Calculated properties

formula	space group	functional	magnetic moment per atom [μB/atom]
ZnHfMoO6	P312	DFT-r2SCAN	0.00